Formula  Symmetry  Method  Remark  Result
CaIrGa3  I4mm  DFT-LDA  -  density of states within about 0.2 eV of the Fermi level 0.464 states/eV per atom
MgIn2SnN4  I-42m  DFT (PBEsol)  -  formation energy -0.20 eV per atom
Ru₅V  Cmmm, No. 65  DFT (PBEsol)  -  lowest optical phonon at the zone centre (negative if imaginary) 137.3 cm⁻¹
ZrPtS3Te  P3m1  DFT-LDA  without LO-TO splitting  highest zone-center phonon frequency 324 cm⁻¹